First-principles data

| crystal | symmetry | system | functional | near-Fermi-level density of states (DOS, window half-width ≈ 0.4 eV) [states/eV per atom] |
|---|---|---|---|---|
| SnGeSi | Pmm2, No. 25 | -0.75% uniaxial strain along [001] | PBE | 0.089 |